- PdNiGaAs (010) [Pmn21, #31], 16.9 Å film: r2SCAN work function 4.93 eV
- Au (110), 17.3 Å film: PBEsol+D3(BJ) work function 5.12 eV [experiment: work function = 5.2 eV (fcc, single crystal, (110) face)]
- Co2NiSi6 (10-10) [P-3m1, #164], 9.8 Å film: LDA work function 5.00 eV
- rocksalt ScSb (001), 5.9 Å film: PBE (remark: doubtful) work function 4.18 eV
- WHfSTe3, neutral W vacancy in a sheet, 36-atom cell: r2SCAN (remark: doubtful) work function 4.98 eV
- Ti2CoNiSi2 (100) [Pmn21, #31], 5.5 Å film: PBE work function 4.47 eV
- Hf2ZrTi2N5 (010) [Imm2, #44], 8.8 Å film: LDA work function 2.53 eV
- MgAlB4 (100) [Immm, #71], 4.6 Å film: PBEsol work function 4.71 eV
- PbSn (11-20) [R-3m, #166], 10.2 Å film: PBE work function 3.76 eV
- FeNiB2 (010) [Pmn21, #31], 10.2 Å film: PBE (remark: doubtful) work function 4.31 eV
- TiPdGe (10-10) [P-62m, #189], 15.1 Å film: vdW-DF-cx work function 4.34 eV
- GeSi3C3Sn [P3m1], (11-20) surface, 8.4 Å film: PBE+D3 work function 4.53 eV